Formula	Case	Theory	Remark	C 1s core-level binding energy (CLBE, Fermi-level reference, aligned to one measured peak) [eV]
bare Ir(111)	C atom (bonded to 3 H and S) of intact adsorbed MeSH, coverage 0.98 per nm²	RPBE ΔSCF on r2SCAN+rVV10 geometries	its lab check passed, but had no case like this	284.82